Q: What does LDA give for FrPbCO$_3$F(11$\bar{2}$0) surface [P$\bar{6}$m2, No. 187] (t$_{film}$ = 13.5 Å) (remark: doubtful: it includes the strain energy of another functional's geometry)?
A: The surface energy is 0.38 J/m2.

Q: What does r2SCAN give for a cesium substitutional on barium (CsBa) (8-fold site) in Ba$_3$Mn$_2$S$_6$ [Fmmm, No. 69] (1-in-9 replacement)?
A: The density of states within about 0.4 eV of the Fermi level is 0.361 states/eV per atom, the spin polarisation near the Fermi level is 69.24 %, the net spin moment of the cell is 24.11 μB and the largest spin moment on one atom is 3.825 μB.

Q: What does HISS give for a cadmium substitutional on gallium (CdGa) in Y$_3$Pd$_4$Ga$_4$ [C2/m, No. 12] (1-in-12 replacement)?
A: The density of states within about 0.4 eV of the Fermi level is 0.412 states/eV per atom.

Task: estimate the N12 result for HfZrNi$_3$ [Cmc2$_1$, No. 36].
Answer: calculated band gap 0.00 eV

Task: estimate the SCAN result for the neutral niobium vacancy (VNb) in AlNbO$_4$ [F$\bar{4}$3m, No. 216] (24 atoms/cell).
Answer: net spin moment of the cell 5 μB and largest spin moment on one atom 0.711 μB

Task: estimate the HSE06 result for La$_4$N$_2$O [R$\bar{3}$m, No. 166].
Answer: calculated band gap 0.00 eV

Q: What does r2SCAN give for Nb$_3$V$_4$Sn$_2$(11$\bar{2}$0) surface [P$\bar{3}$m1, No. 164] (t$_{film}$ = 4.5 Å)?
A: The density of states within about 0.2 eV of the Fermi level is 1.102 states/eV per atom.

Task: estimate the LDA result for RuRhAlSi(110) surface [F$\bar{4}$3m, No. 216] (t$_{film}$ = 6.2 Å).
Answer: density of states within about 0.2 eV of the Fermi level 0.549 states/eV per atom

Q: What does PBEsol give for a slab model of the (100) surface of CaRuP (roughly 12 angstroms thick, using the ordered phase's crystallographic axes)?
A: The work function is 3.21 eV.

Task: estimate the mBEEF result for the neutral tin vacancy (VSn) (site 3 of 3) in ordered Sn$_{0.375}$Ge$_{0.625}$ [Cm, No. 8] (32 atoms/cell).
Answer: density of states within about 0.4 eV of the Fermi level 0.159 states/eV per atom

Task: estimate the r2SCAN+SOC result for Zr$_4$Zn$_3$Al(110) surface [P4/mmm, No. 123] (t$_{film}$ = 8.6 Å).
Answer: work function 3.84 eV

Task: estimate the r2SCAN+D3(BJ)-ATM result for a two-dimensional (2D) nanosheet of Ac$_2$SiBr$_2$ [P$\bar{3}$m1, No. 164] (2-layer-thick film).
Answer: electron affinity 4.05 eV

Q: What does HSE06 give for Al substituting for Zn (site 2 of 3) in Mg2Zn5Te7 [Imm2] (1 in 10) (remark: doubtful: it includes the strain energy of another functional's geometry)?
A: The substitution energy is 1.61 eV.

Q: What does PBEsol+DMFT give for Zr$_2$TaFe(110) surface [P4mm, No. 99] (t$_{film}$ = 4.4 Å)?
A: The largest lasting moment of a d shell in the paramagnet is 0.407 μB, the largest instantaneous moment of a d shell is 1.849 μB and the mass enhancement of the quasiparticles is 1.168.

Task: estimate the HSE06 result for In$_3$Ga$_2$As$_3$Sb$_2$(100) surface [Imm2, No. 44] (t$_{film}$ = 4.3 Å).
Answer: calculated smallest direct gap 1.305 eV

Task: estimate the HSE06+D3(BJ) result for Zn2SbPI2 [Pm].
Answer: calculated band gap 0.75 eV

Task: estimate the r2SCAN result for the (010) surface of HfIn2 [Cmmm] (13.5 Å film).
Answer: work function 3.89 eV

Task: estimate the HSE06 result for a neutral Al vacancy in YSc2AlO6 [R3] (40-atom cell).
Answer: mean outward shift of the defect site's first shell of neighbours 0.306 Å and largest shift of a host atom 0.536 Å

Task: estimate the MACE-MPA-0 (machine-learned potential) result for Ti$_4$C$_3$Bi(11$\bar{2}$0) surface [R$\bar{3}$m, No. 166] (t$_{film}$ = 7.9 Å).
Answer: surface energy 2.20 J/m2

Task: estimate the HSE12s result for the (100) surface of Co3PtPd2 [C2/m] (21.9 Å film).
Answer: work function 4.30 eV

Q: What does r2SCAN give for In$_2$Ga$_2$AlAs$_5$ [I$\bar{4}$m2, No. 119]?
A: The mean electron mass is 0.05 m_e.

Q: What does r2SCAN+SOC give for a neutral lanthanum self-interstitial ($\mathrm{La_{i}}$) in NaSrLaBr$_6$ [P3, No. 143] (27 atoms/cell)?
A: The net spin moment of the cell is 2.967 μB, the largest spin moment on one atom is 0.676 μB and the largest orbital moment on one atom, in size is 0.076 μB.

Q: What does HSE06 give for a neutral thorium self-interstitial ($\mathrm{Th_{i}}$) in Ba$_2$ThCu$_2$Se$_5$ [C2/m, No. 12] (30 atoms/cell)?
A: The calculated widest gap near the Fermi level is 1.033 eV and the calculated gap between filled and empty levels is 0.546 eV.

Q: What does OFR2 give for the (100) surface of SrPdZnSn2 [P4/nmm] (4.5 Å film) (remark: doubtful: it includes the strain energy of another functional's geometry)?
A: The surface energy is 0.82 J/m2.

Q: What does HSE06 give for the (010) surface of Al5As3Sb2 [Cm] (8.3 Å film)?
A: The calculated smallest direct gap is 1.803 eV.

Task: estimate the LDA result for an antimony substitutional on tin (SbSn) in HgSnAs$_2$ [I$\bar{4}$2d, No. 122] (1-in-8 replacement) (remark: doubtful: it includes the strain energy of another functional's geometry).
Answer: substitution energy 0.87 eV

Q: What does PET-OMat-S (machine-learned potential) give for a chlorine substitutional on sulfur (ClS) (site 3 of 4) in Pb$_4$Sn$_3$S$_4$Se$_3$ [Cm, No. 8] (1-in-12 replacement)?
A: The substitution energy is -0.75 eV.

Q: What does HSE06 give for the neutral boron interstitial ($\mathrm{B_{i}}$) in PtCo$_7$Si$_3$Ge [Pm, No. 6] (pure-element reservoirs, 24-atom supercell) (remark: doubtful: it includes the strain energy of another functional's geometry)?
A: The defect formation energy is 1.94 eV.

Q: What does r2SCAN give for Sn substituting for Ta in Ti2Ta2C3 [P-1] (1 in 8)?
A: The density of states within about 0.4 eV of the Fermi level is 0.326 states/eV per atom.

Q: What does PET-OMat-S (machine-learned potential) give for ScFeAl$_2$ [P4/mmm, No. 123] (remark: doubtful: it relaxed to a cell whose proportions differ from the given one's by over 8%)?
A: The lowest optical phonon at the zone centre (negative if imaginary) is 171.4 cm⁻¹.

Q: What does PBEsol give for BaScSn [P4/nmm, No. 129]?
A: The density of states within about 0.2 eV of the Fermi level is 1.238 states/eV per atom, the shear modulus (Hill average) is 15.34 GPa, the Young's modulus (Hill average) is 40.29 GPa, the elastic constant C11 is 66.67 GPa, the elastic constant C12 is 13.32 GPa and the elastic constant C13 is 29.93 GPa.

Q: What does r2SCAN give for Sn substituting for As in Zr5Pb3As [P63/mcm] (1 in 4)?
A: The substitution energy is 1.93 eV.